First-principles data

r²SCAN run on Ba₂SH₂ [P3̄m1] finished: Hill-averaged shear modulus G_H = 20.64 GPa, Young's modulus E in the Hill approximation = 51.92 GPa, elastic stiffness coefficient c11 = 61.46 GPa, elastic stiffness coefficient c12 = 20.46 GPa, elastic stiffness coefficient c13 = 24.03 GPa, elastic stiffness coefficient c33 = 61.87 GPa
PET-OMat-S (machine-learned potential) run on LaYBi2 [R-3m] finished: Hill-averaged shear modulus G_H = 23.62 GPa, Young's modulus E in the Hill approximation = 60.96 GPa, elastic stiffness coefficient c11 = 79.46 GPa, elastic stiffness coefficient c12 = 28.15 GPa, elastic stiffness coefficient c13 = 38.98 GPa, elastic stiffness coefficient c33 = 65.73 GPa
PET-OMat-S+D3(BJ) (machine-learned potential) run on TiSe₅ [Cmcm] finished: Hill-averaged shear modulus G_H = 17.85 GPa, Young's modulus E in the Hill approximation = 45.41 GPa, VRH Poisson's ratio = 0.272
PET-OMat-S (machine-learned potential) run on CoNiCu₄ [P3m1] finished: Hill-averaged shear modulus G_H = 61.04 GPa, Young's modulus E in the Hill approximation = 162.4 GPa, elastic stiffness coefficient c11 = 269.4 GPa, elastic stiffness coefficient c12 = 118.4 GPa, elastic stiffness coefficient c13 = 94.88 GPa, elastic stiffness coefficient c33 = 276.5 GPa
PET-MAD-S 1.6 (machine-learned potential) run on Y₆PdBi₂ [P6̄2m] finished: Hill-averaged shear modulus G_H = 31.48 GPa, Young's modulus E in the Hill approximation = 80.09 GPa, elastic stiffness coefficient c11 = 98.96 GPa, elastic stiffness coefficient c12 = 41.65 GPa, elastic stiffness coefficient c13 = 40.93 GPa, elastic stiffness coefficient c33 = 83.98 GPa
PET-MAD-S 1.6 (machine-learned potential) run on Mg₄AgAu₅InHg [P2/m] finished: Hill-averaged shear modulus G_H = 20.26 GPa, Young's modulus E in the Hill approximation = 56.04 GPa, Γ-point frequency of the computational cell's topmost phonon branch = 257.5 cm-1, ΔH_mix relative to Mg₄Ag₆InHg (P2/m) and Mg₄Au₆InHg (P2/m) = -18.29 meV/atom, VRH Poisson's ratio = 0.383, longitudinal wave velocity of the polycrystalline aggregate = 3.072 km/s
MACE-MPA-0 (machine-learned potential) run on Ag₆SnSO₈ [I4₁/amd] finished: Hill-averaged shear modulus G_H = 18.11 GPa, Young's modulus E in the Hill approximation = 48.89 GPa, elastic stiffness coefficient c11 = 75.82 GPa, elastic stiffness coefficient c12 = 47.45 GPa, elastic stiffness coefficient c13 = 42.26 GPa, elastic stiffness coefficient c33 = 74.25 GPa
Stillinger-Weber (force field) run on Zn₃HgSe₂Te₂ [Cm] finished: Hill-averaged shear modulus G_H = 24.94 GPa, Young's modulus E in the Hill approximation = 65.96 GPa, Γ-point frequency of the computational cell's topmost phonon branch = 308.4 cm-1, ΔH_mix relative to Hg₂SeTe (I4̄2m) and Zn₂SeTe (I4̄2m) = 7.460 meV/atom, VRH Poisson's ratio = 0.322, longitudinal wave velocity of the polycrystalline aggregate = 3.893 km/s
PET-OMat-S (machine-learned potential) run on Fe₃NiB₂ [Fmm2] finished: Hill-averaged shear modulus G_H = 112.6 GPa, Young's modulus E in the Hill approximation = 289.2 GPa, Γ-point frequency of the computational cell's topmost phonon branch = 523.3 cm-1, VRH Poisson's ratio = 0.285, longitudinal wave velocity of the polycrystalline aggregate = 7.001 km/s, polycrystalline transverse sound velocity = 3.842 km/s
MACE-MPA-0 (machine-learned potential) run on Ru₂CuAl₃ [Cmmm] finished: Hill-averaged shear modulus G_H = 103.7 GPa, Young's modulus E in the Hill approximation = 261.0 GPa, VRH Poisson's ratio = 0.259, longitudinal wave velocity of the polycrystalline aggregate = 6.683 km/s, polycrystalline transverse sound velocity = 3.813 km/s, Debye temperature from elastic constants = 530.5 K
PET-MAD-S 1.6 (machine-learned potential) run on Nb₆Cu₇ [R3̄m] finished: Hill-averaged shear modulus G_H = 68.20 GPa, Young's modulus E in the Hill approximation = 179.5 GPa, elastic stiffness coefficient c11 = 257.2 GPa, elastic stiffness coefficient c12 = 122.8 GPa, elastic stiffness coefficient c13 = 106.0 GPa, elastic stiffness coefficient c33 = 275.9 GPa
WC run on MgCuP [P4/nmm] finished: Hill-averaged shear modulus G_H = 47.05 GPa, Young's modulus E in the Hill approximation = 121.8 GPa, elastic stiffness coefficient c11 = 183.4 GPa, elastic stiffness coefficient c12 = 28.22 GPa, elastic stiffness coefficient c13 = 75.37 GPa
PBEsol run on rhombohedral potassium metaniobate finished: Hill-averaged shear modulus G_H = 47.18 GPa, Young's modulus E in the Hill approximation = 126.6 GPa, VRH Poisson's ratio = 0.342, longitudinal wave velocity of the polycrystalline aggregate = 6.487 km/s, polycrystalline transverse sound velocity = 3.182 km/s, Debye temperature from elastic constants = 454.5 K
PET-OMat-S (machine-learned potential) run on TiVIn [I4mm] finished: Hill-averaged shear modulus G_H = 36.38 GPa, Young's modulus E in the Hill approximation = 97.59 GPa, ΔH_mix relative to V₂In (I4/mmm) and Ti₂In (I4/mmm) = 46.44 meV/atom, VRH Poisson's ratio = 0.342, longitudinal wave velocity of the polycrystalline aggregate = 4.742 km/s, polycrystalline transverse sound velocity = 2.327 km/s
PET-MAD-S 1.6 (machine-learned potential) run on Ca₄Pd₃AuAl₄Ge₄ [R3m] finished: Hill-averaged shear modulus G_H = 33.37 GPa, Young's modulus E in the Hill approximation = 86.07 GPa, elastic stiffness coefficient c11 = 140.6 GPa, elastic stiffness coefficient c12 = 68.38 GPa, elastic stiffness coefficient c13 = 34.60 GPa, elastic stiffness coefficient c33 = 87.52 GPa
PET-MAD-S 1.6 (machine-learned potential) run on CdBeHg2Te4 [I-42m] finished: Hill-averaged shear modulus G_H = 17.89 GPa, Young's modulus E in the Hill approximation = 47.20 GPa, elastic stiffness coefficient c11 = 59.13 GPa, elastic stiffness coefficient c12 = 35.79 GPa, elastic stiffness coefficient c13 = 36.16 GPa, elastic stiffness coefficient c33 = 57.02 GPa
PET-MAD-S 1.6 (machine-learned potential) run on K4Hf3TiS8 [R-3m] finished: Hill-averaged shear modulus G_H = 33.95 GPa, Young's modulus E in the Hill approximation = 85.56 GPa, elastic stiffness coefficient c11 = 113.3 GPa, elastic stiffness coefficient c12 = 33.35 GPa, elastic stiffness coefficient c13 = 34.83 GPa, elastic stiffness coefficient c33 = 102.5 GPa
PBEsol+D3(BJ) run on BaSrAgSbO6 [I-4] finished: Hill-averaged shear modulus G_H = 42.26 GPa, Young's modulus E in the Hill approximation = 114.2 GPa, Γ-point frequency of the computational cell's topmost phonon branch = 645.4 cm-1, VRH Poisson's ratio = 0.351, longitudinal wave velocity of the polycrystalline aggregate = 5.266 km/s, polycrystalline transverse sound velocity = 2.521 km/s
PBEsol run on sodium hydride [Fm3̄m] finished: Hill-averaged shear modulus G_H = 20.40 GPa, Young's modulus E in the Hill approximation = 47.79 GPa, elastic stiffness coefficient c11 = 47.88 GPa, elastic stiffness coefficient c12 = 12.40 GPa, elastic stiffness coefficient c44 = 22.40 GPa, VRH Poisson's ratio = 0.171
PET-MAD-S 1.6 (machine-learned potential) run on Zn₅SeTe₄ [I4̄m2] finished: Hill-averaged shear modulus G_H = 24.77 GPa, Young's modulus E in the Hill approximation = 63.61 GPa, elastic stiffness coefficient c11 = 87.86 GPa, elastic stiffness coefficient c12 = 20.77 GPa, elastic stiffness coefficient c13 = 38.94 GPa, elastic stiffness coefficient c33 = 68.89 GPa
PET-OMat-S (machine-learned potential) run on Co₅PtNi₂ [Cm] finished: Hill-averaged shear modulus G_H = 96.88 GPa, Young's modulus E in the Hill approximation = 249.0 GPa, VRH Poisson's ratio = 0.285, longitudinal wave velocity of the polycrystalline aggregate = 5.440 km/s, polycrystalline transverse sound velocity = 2.984 km/s, Debye temperature from elastic constants = 437.8 K
EAM (force field) run on CoAg₃Cu₂ [P3m1] finished: Hill-averaged shear modulus G_H = 38.25 GPa, Young's modulus E in the Hill approximation = 103.9 GPa, elastic stiffness coefficient c11 = 186.3 GPa, elastic stiffness coefficient c12 = 93.90 GPa, elastic stiffness coefficient c13 = 83.93 GPa, elastic stiffness coefficient c33 = 199.3 GPa
PET-MAD-S 1.6 (machine-learned potential) run on KPbF₂Br [Cmcm] finished: Hill-averaged shear modulus G_H = 9.60 GPa, Young's modulus E in the Hill approximation = 25.66 GPa, VRH Poisson's ratio = 0.336, longitudinal wave velocity of the polycrystalline aggregate = 2.712 km/s, polycrystalline transverse sound velocity = 1.347 km/s, Debye temperature from elastic constants = 158.6 K
PET-OMAD-S (machine-learned potential) run on Pb₁₂S₁₀TeSe [C2/m] finished: Hill-averaged shear modulus G_H = 23.75 GPa, Young's modulus E in the Hill approximation = 61.76 GPa, Γ-point frequency of the computational cell's topmost phonon branch = 207.6 cm-1, ΔH_mix relative to Pb₆S₅Te (C2/m) and Pb₆S₅Se (C2/m) = 0.328 meV/atom, VRH Poisson's ratio = 0.300, longitudinal wave velocity of the polycrystalline aggregate = 3.255 km/s
MACE-MPA-0 (machine-learned potential) run on SnGeSeTe [Cc] finished: Hill-averaged shear modulus G_H = 11.65 GPa, Young's modulus E in the Hill approximation = 30.22 GPa, VRH Poisson's ratio = 0.297, longitudinal wave velocity of the polycrystalline aggregate = 2.656 km/s, polycrystalline transverse sound velocity = 1.428 km/s, Debye temperature from elastic constants = 154.7 K
PBEsol run on VCoSi [R-3m] finished: Hill-averaged shear modulus G_H = 88.37 GPa, Young's modulus E in the Hill approximation = 230.2 GPa, elastic stiffness coefficient c11 = 296.3 GPa, elastic stiffness coefficient c12 = 146.7 GPa, elastic stiffness coefficient c13 = 140.5 GPa
PET-MAD-S 1.6 (machine-learned potential) run on HfNbWC3 [P3m1] finished: Hill-averaged shear modulus G_H = 158.9 GPa, Young's modulus E in the Hill approximation = 399.0 GPa, elastic stiffness coefficient c11 = 479.7 GPa, elastic stiffness coefficient c12 = 167.2 GPa, elastic stiffness coefficient c13 = 178.8 GPa, elastic stiffness coefficient c33 = 436.4 GPa
PET-MAD-S 1.6 (machine-learned potential) run on Li₂Si₃GeAs₆ [P1] finished: Hill-averaged shear modulus G_H = 28.15 GPa, Young's modulus E in the Hill approximation = 71.22 GPa, Γ-point frequency of the computational cell's topmost phonon branch = 427.2 cm-1, ΔH_mix relative to LiGe₂As₃ (Imm2) and LiSi₂As₃ (Imm2) = -1.383 meV/atom, VRH Poisson's ratio = 0.265, longitudinal wave velocity of the polycrystalline aggregate = 4.743 km/s
PBEsol run on Ca₂Pd₂TeSeO₁₂ [C2] finished: Hill-averaged shear modulus G_H = 54.40 GPa, Young's modulus E in the Hill approximation = 140.4 GPa, Γ-point frequency of the computational cell's topmost phonon branch = 672.9 cm-1, ΔH_mix relative to CaPdSeO₆ (P312) and CaPdTeO₆ (P312) = 2.092 meV/atom, VRH Poisson's ratio = 0.290, longitudinal wave velocity of the polycrystalline aggregate = 5.996 km/s
PET-OMat-S (machine-learned potential) run on Ni₈InAu₃Zn₄ [Immm] finished: Hill-averaged shear modulus G_H = 48.11 GPa, Young's modulus E in the Hill approximation = 130.3 GPa, Γ-point frequency of the computational cell's topmost phonon branch = 244.4 cm-1, VRH Poisson's ratio = 0.354, longitudinal wave velocity of the polycrystalline aggregate = 4.367 km/s, polycrystalline transverse sound velocity = 2.077 km/s
PET-OMat-S (machine-learned potential) run on Ca₂Ir₂RuAu [C2/m] finished: Hill-averaged shear modulus G_H = 47.23 GPa, Young's modulus E in the Hill approximation = 126.5 GPa, VRH Poisson's ratio = 0.339, longitudinal wave velocity of the polycrystalline aggregate = 4.148 km/s, polycrystalline transverse sound velocity = 2.046 km/s, Debye temperature from elastic constants = 257.6 K
SevenNet-0 (machine-learned potential) run on K₂MnReF₁₂ [R3̄m] finished: Hill-averaged shear modulus G_H = 4.80 GPa, Young's modulus E in the Hill approximation = 13.30 GPa, elastic stiffness coefficient c11 = 29.71 GPa, elastic stiffness coefficient c12 = 22.43 GPa, elastic stiffness coefficient c13 = 9.95 GPa, elastic stiffness coefficient c33 = 33.05 GPa